ordered TaAs0.5P0.5 in Imm2, no. 44, periodic 1/1 multilayer
functional: r²SCAN
average volume per atom: 16.6 Å³ per atom

MoCo3Pt4 in I4/mmm, no. 139
functional: PET-OMat-S (machine-learned potential)
average volume per atom: 13.9 Å³ per atom